Computed values

crystal	space group	method	calculated band gap [eV]
Li3SbTe3	P213	HSE	1.79